Simulation summary

In3AsN2 in Cmc2_1, orthorhombic | DFT (LDA) (remark: doubtful: it includes the strain energy of another functional's geometry) | energy of mixing from InN and InAs in the P63mc structure 74.90 meV/atom